According to a collision-limit estimate on CCSD(T)//PBE0-D3(BJ), the gas-phase reaction AlCl2(NMe2) → AlCl(NMe2) + Cl (remark: not checked against measurements) has an upper bound on log10(k∞/s⁻¹) at 200 °C of -37.0, an upper bound on log10(k∞/s⁻¹) at 300 °C of -27.6 and an upper bound on log10(k∞/s⁻¹) at 400 °C of -20.9. According to r2SCAN+rVV10, the etch step (*O)Si(CH3)3 + H2O(g) → *OH + Si(CH3)3(OH)(g) (H2O breaking the last Si-O back bond) on α-cristobalite SiO₂(101) with mixed OSiMe3/OH termination (2.4 and 2.4 nm⁻², respectively) (1.63 nm² cell) (remark: this method missed its lab check on barriers; a higher saddle may lie on the way) has an E(TS) − E(adsorbed state) of 1.80 eV, a TS energy relative to separated reactants of 0.99 eV and a reverse activation barrier relative to the adsorbed products of 1.73 eV. According to optB88-vdW//rev-vdW-DF2, the elementary step SiClI₃* → SiClI₂* + I* on the Si-terminated (011) surface of MnP-type RhSi (axes b < a < c) (remark: the same calculation in rev-vdW-DF2 missed its lab check; a reactant or product has no intact minimum; further bonds break past the saddle) has a forward barrier E_a,fwd, referenced to the adsorbed reactant of 0.00 eV and a transition-state energy relative to the gas-phase reactant of -1.04 eV. According to r2SCAN meta-GGA, an In atom (with a share of the trapped electrons; neighbours O at 2.10, 2.11, 2.12 and 2.51 Å; nearest metal Ga at 2.76 Å; 1.8 Å from the defect) at an O vacancy (charge 0; the missing O was bonded to 1 In, 1 Ga and 2 Zn; nearest metals Ga at 1.7 Å, In at 1.8 Å, Zn at 2.5 Å, Zn at 2.6 Å and Ga at 3.4 Å) in amorphous InGaZnO₄ quenched at 270 K/ps (remark: not checked against measurements; a learned potential made the glass; with the core hole its sign may differ) has an initial-state In 1s core-level binding energy shift relative to the In average in the defect-free film of 0.07 eV and a ΔE_B(In 1s, initial state) with respect to the same site in the defect-free cell of 0.06 eV.